Calculated properties

When V₂Mn₇Rh₂Ir₈ in Immm is calculated with r2SCAN meta-GGA, the volumetric mass density is 14.35 g/cc, the decomposition energy ΔE_d (compound minus competing phases) is 30 meV/atom, the cohesive energy is 5.72 eV/atom and the density of states at the Fermi level is 0.59 per eV per atom. Experimentally, Na2Si2O5 (Pbcn) has a density of 2.48 g/cm³ (α, high-temperature orthorhombic). When α-Na₂Si₂O₅ is calculated with r2SCAN meta-GGA, the volumetric mass density is 2.51 g/cc, the decomposition energy ΔE_d (compound minus competing phases) is -7 meV/atom and the cohesive energy is 5.58 eV/atom. Experiment gives Gd2Mo3O12 (phase not stated) a density of 4.58 g/cm³ (single crystal). We ran r2SCAN meta-GGA on tetragonal Gd₂Mo₃O₁₂ and found that its volumetric mass density is 4.47 g/cc, its decomposition energy ΔE_d (compound minus competing phases) is 10 meV/atom and its cohesive energy is 6.16 eV/atom. We ran r2SCAN0 on Mg₈UO₄(SO₄)₇ in Cmm2 and found that its volumetric mass density is 3.63 g/cc and its decomposition energy ΔE_d (compound minus competing phases) is 74 meV/atom.